DFT results

NbAg2 in No. 191, in the NbCu2 lattice by WC → computed band gap 0.00 eV